{"formula": "LaYCu2Ga6", "sg": "Amm2", "xc": "MACE-MPA-0 (machine-learned potential)", "ΔHf [eV atom⁻¹]": -0.5}
{"formula": "Sr2SiGeN4", "sg": "I-4", "xc": "DFT (r2SCAN)", "ΔHf [eV atom⁻¹]": -1.0}
{"formula": "SnGeBi2Se5", "sg": "R3m", "xc": "DFT (r2SCAN)", "remark": "doubtful: it includes the strain energy of another functional's geometry", "ΔHf [eV atom⁻¹]": -0.3}
{"formula": "Pb5C4Ge", "sg": "I-4", "xc": "DFT-PBEsol", "ΔHf [eV atom⁻¹]": 1.3}
{"formula": "Mg2HgZnTe4", "sg": "P-4m2", "xc": "BEEF-vdW", "ΔHf [eV atom⁻¹]": -0.6}
{"formula": "Rh2PtCu2Al3", "sg": "Cmm2", "xc": "DFT (r2SCAN)", "ΔHf [eV atom⁻¹]": -0.6}
{"formula": "CdGeN2", "sg": "I-42d", "xc": "hybrid DFT (HSE06)", "ΔHf [eV atom⁻¹]": 0.0}
{"formula": "Na2PbSnCl6", "sg": "R3", "xc": "DFT-PBEsol", "ΔHf [eV atom⁻¹]": -1.4}